Computed values

Cr₇Ge [Pm3̄, cubic] (under biaxial strain of +1% in the (111) plane) was studied in PET-OMat-S (machine-learned potential), where its strain-induced change in total energy equals 2.460 meV/atom and its average in-plane normal stress (+ tensile, − compressive) equals 3.262 GPa.
Within PET-OMAD-S (machine-learned potential), hexagonal niobium diboride (sheared by +6.75% between the [11̄00] and [112̄0] axes) is found to have a strain-induced change in total energy of 27.68 meV/atom and a shear stress of 14.41 GPa.
NiAs-type aluminium arsenide [P6₃/mmc, hexagonal] (under uniaxial strain of -1% in the [0001] direction) was studied in GFN1-xTB (tight binding) (remark: doubtful: it relaxed to a cell whose proportions differ from the given one's by over 8%), where its strain-induced change in total energy equals 0.401 meV/atom and its σ (uniaxial, tension positive) equals -1.425 GPa.
TlNO2 [P3121] (-2.4% biaxial strain in the (0001) plane) was studied in MACE-MPA-0 (machine-learned potential), where its strain-induced change in total energy equals 2.177 meV/atom and its average in-plane normal stress (+ tensile, − compressive) equals -0.857 GPa.
Within EAM (force field), CuTi₄Al₅ [P4/mmm, tetragonal] (sheared by +1.5% between the [001] and [110] axes) is found to have a strain-induced change in total energy of 0.370 meV/atom and a shear stress of 0.468 GPa.
Mg₂Au₂Ga [Immm, orthorhombic] (under biaxial strain of +1% in the (010) plane) was studied in PET-MAD-S 1.6 (machine-learned potential), where its strain-induced change in total energy equals 1.200 meV/atom and its average in-plane normal stress (+ tensile, − compressive) equals 1.028 GPa.
kesterite Cu2ZnSnSe4 [I-4] (-3% uniaxial strain along [100]) was studied in GGA-PBEsol, where its strain-induced change in total energy equals 2.672 meV/atom and its σ (uniaxial, tension positive) equals -1.201 GPa.
Within PET-MAD-S 1.6 (machine-learned potential), a two-dimensional crystal of anhydrous magnesium chloride (MgCl₂) (biaxially strained in plane by -0.5%) is found to have a strain-induced change in total energy of 0.315 meV/atom and an average in-plane stress σ2D (+ tensile, − compressive) of -0.266 N/m.
Within MACE-MPA-0+D3(BJ) (machine-learned potential), C₄H₆Cl₁₀Ge₄ [P1̄, triclinic] (under uniaxial strain of +1% in the [010] direction) is found to have a strain-induced change in total energy of 0.018 meV/atom and a σ (uniaxial, tension positive) of 0.054 GPa.
Within PET-OMat-S+D3(BJ) (machine-learned potential), hafnium(IV) oxide (HfO₂) [P4₂/nmc, tetragonal] (sheared by +4.5% between the [001] and [110] axes) is found to have a strain-induced change in total energy of 1.921 meV/atom and a shear stress of 1.199 GPa.
Sn₄PbSe₅ [I4/m, tetragonal] (under uniaxial strain of -1.2% in the [100] direction) was studied in GGA-PBEsol, where its strain-induced change in total energy equals 1.189 meV/atom and its σ (uniaxial, tension positive) equals -1.161 GPa.
Au6Sn5 [C2/c] (+1.5% biaxial strain in the (001) plane) was studied in PET-OMat-S (machine-learned potential), where its strain-induced change in total energy equals 1.695 meV/atom and its average in-plane normal stress (+ tensile, − compressive) equals 0.781 GPa.
Pd₆Cu₂B [Fm3̄m, cubic] (under biaxial strain of +2% in the (001) plane) was studied in MACE-MPA-0 (machine-learned potential), where its strain-induced change in total energy equals 4.863 meV/atom and its average in-plane normal stress (+ tensile, − compressive) equals 2.546 GPa.
Ba₂SnTiO₆ [Fm3̄m, cubic] (uniaxial strain ∥ [110]: -4.5%, transverse dimensions constant) was studied in GGA-PBEsol, where its strain-induced change in total energy equals 29.34 meV/atom and its σ (uniaxial, tension positive) equals -16.13 GPa.
Within MACE-MPA-0 (machine-learned potential), Sc₄O [Cmce, orthorhombic] (sheared by +1.2% between the [001] and [010] axes) is found to have a strain-induced change in total energy of 0.392 meV/atom and a shear stress of 0.536 GPa.
Cu3PSe4 [Pmn21] (-2% biaxial strain in the (001) plane) was studied in PET-OMat-S (machine-learned potential), where its strain-induced change in total energy equals 6.767 meV/atom and its average in-plane normal stress (+ tensile, − compressive) equals -2.565 GPa.
B19 TiAu (under uniaxial strain of +1.5% in the [010] direction) was studied in EAM (force field), where its strain-induced change in total energy equals 0.792 meV/atom and its σ (uniaxial, tension positive) equals 0.910 GPa.
Within GGA-PBEsol, orthorhombic tridymite (silicon(IV) oxide) [C222₁, orthorhombic] (under biaxial strain of +2.4% in the (010) plane) is found to have a strain-induced change in total energy of 1.453 meV/atom and an average in-plane normal stress (+ tensile, − compressive) of 0.794 GPa.
Zn₇HgSe₇Te [P3m1, trigonal] (under uniaxial strain of -1% in the [0001] direction) was studied in GGA-PBEsol, where its strain-induced change in total energy equals 0.783 meV/atom and its σ (uniaxial, tension positive) equals -0.965 GPa.
Within PET-OMAD-S+D3(BJ) (machine-learned potential), Cs2NaLi2Br5 [P1] (-1.5% uniaxial strain along [100]) is found to have a strain-induced change in total energy of 0.323 meV/atom and a σ (uniaxial, tension positive) of -0.244 GPa.
Within GGA-PBEsol, SnGeSi₈ [Imm2, orthorhombic] (under uniaxial strain of +1% in the [001] direction) is found to have a strain-induced change in total energy of 0.703 meV/atom and a σ (uniaxial, tension positive) of 1.073 GPa.
Within r2SCAN+SOC, RbUO3Cl [P21/m] (+1% uniaxial strain along [100]) is found to have a strain-induced change in total energy of 0.291 meV/atom and a σ (uniaxial, tension positive) of 0.432 GPa.
Ga₃In₄As₄Sb₃ [R3m, rhombohedral] (under biaxial strain of +2% in the (0001) plane) was studied in GGA-PBEsol, where its strain-induced change in total energy equals 7.714 meV/atom and its average in-plane normal stress (+ tensile, − compressive) equals 2.153 GPa.
Within MACE-MPA-0 (machine-learned potential), PdPtGe [P63mc] (-2.4% biaxial strain in the (0001) plane) is found to have a strain-induced change in total energy of 9.986 meV/atom and an average in-plane normal stress (+ tensile, − compressive) of -4.054 GPa.